Task: estimate the r2SCAN+rVV10 result for SrSeO4 (P21/c).
Answer: calculated density 4.46 g cm⁻³, ΔE vs. competing phases -139 meV atom⁻¹ and cohesive energy per atom 4.56 eV per atom
Experimentally, it has a density of 4.25 g/cm³.

Task: estimate the DFT-PBEsol result for AlTiHf (#194).
Answer: calculated density 7.86 g cm⁻³, ΔE vs. competing phases 96 meV atom⁻¹ and DOS at the Fermi level 1.03 per eV per atom

Task: estimate the DFT-PBEsol result for TbTa2Os2 (I4/mmm).
Answer: calculated density 14.98 g cm⁻³, ΔE vs. competing phases 68 meV atom⁻¹ and DOS at the Fermi level 0.56 per eV per atom

Task: estimate the DFT-r2SCAN result for Al22Mg7O40 (#8).
Answer: calculated density 3.61 g cm⁻³, ΔE vs. competing phases 41 meV atom⁻¹ and cohesive energy per atom 6.19 eV per atom

Task: estimate the DFT-r2SCAN result for GaLa2N (#63).
Answer: calculated density 6.59 g cm⁻³, ΔE vs. competing phases 95 meV atom⁻¹, cohesive energy per atom 4.89 eV per atom and DOS at the Fermi level 0.52 per eV per atom

Task: estimate the DFT-r2SCAN result for Ag3SbS3 (silver thioantimonite) (#19).
Answer: calculated density 5.41 g cm⁻³, ΔE vs. competing phases 15 meV atom⁻¹ and cohesive energy per atom 3.06 eV per atom
When Ag3SbS3 (pyrargyrite, R3c) is measured, the density is 5.85 g/cm³ (pure mineral).

Q: What does r2SCAN+U give for double perovskite MoLa2LiO6?
A: The calculated density is 6.27 g cm⁻³ and the ΔE vs. competing phases is -1 meV atom⁻¹.

Task: estimate the DFT-r2SCAN result for Sc2CO (#166).
Answer: calculated density 4.09 g cm⁻³, ΔE vs. competing phases 20 meV atom⁻¹ and cohesive energy per atom 6.75 eV per atom

Q: What does r2SCAN+rVV10 give for Pd2BiSbS2 (#4)?
A: The calculated density is 8.20 g cm⁻³, the ΔE vs. competing phases is 23 meV atom⁻¹, the cohesive energy per atom is 3.83 eV per atom and the DOS at the Fermi level is 0.36 per eV per atom.

Q: What does r2SCAN+rVV10 give for TcU2 (#69)?
A: The calculated density is 17.46 g cm⁻³, the ΔE vs. competing phases is -39 meV atom⁻¹, the cohesive energy per atom is 6.32 eV per atom and the DOS at the Fermi level is 1.39 per eV per atom.

Task: estimate the DFT-r2SCAN result for TaBaO3 (#221).
Answer: calculated density 8.88 g cm⁻³, ΔE vs. competing phases 40 meV atom⁻¹, cohesive energy per atom 6.85 eV per atom and DOS at the Fermi level 0.23 per eV per atom

Task: estimate the DFT-r2SCAN result for Ga8CoSm2 (#123).
Answer: calculated density 7.57 g cm⁻³, ΔE vs. competing phases 44 meV atom⁻¹ and DOS at the Fermi level 0.35 per eV per atom

Task: estimate the r2SCAN+rVV10 result for WSi8As7S8 (#1).
Answer: calculated density 3.75 g cm⁻³, ΔE vs. competing phases 241 meV atom⁻¹ and cohesive energy per atom 4.08 eV per atom

Q: What does DFT-r2SCAN give for Ga3RuY (#221)?
A: The calculated density is 7.63 g cm⁻³, the ΔE vs. competing phases is 12 meV atom⁻¹, the cohesive energy per atom is 4.42 eV per atom and the DOS at the Fermi level is 0.33 per eV per atom.

Task: estimate the DFT-r2SCAN result for Na2Sn2Se3 (P21/c).
Answer: calculated density 4.31 g cm⁻³, ΔE vs. competing phases 59 meV atom⁻¹ and cohesive energy per atom 3.09 eV per atom

Task: estimate the DFT-r2SCAN result for Pd4La3Ge4 (#71).
Answer: calculated density 7.98 g cm⁻³, ΔE vs. competing phases -2 meV atom⁻¹, cohesive energy per atom 4.94 eV per atom and DOS at the Fermi level 0.64 per eV per atom